DFT results

Within PBE0@PBE, SnGeS<sub>2</sub> in #36 is found to have a calculated band gap of 1.63 eV. Within HSE06@PBE, a 2D sheet of GaInS<sub>2</sub> (2L, parallel orientation, S eclipsing S) is found to have a calculated band gap of 2.37 eV. ZnCdO<sub>2</sub> in #26 was studied in DFT-PBEsol, where its calculated band gap equals 0.00 eV. Within DFT-HSE06, a 2D sheet of zirconium nitride bromide is found to have a calculated band gap of 2.64 eV. NaAgCl2 in Pmmm (3 + 3 superlattice) was studied in DFT-r2SCAN, where its calculated band gap equals 2.47 eV. Within GW (G0W0 from PBE), tetragonal PTO is found to have a calculated band gap of 3.82 eV. NiPtGe<sub>2</sub> in #26 was studied in DFT-r2SCAN, where its calculated band gap equals 0.00 eV. NaLi<sub>2</sub>Si in #139 was studied in DFT-PBE, where its calculated band gap equals 0.00 eV.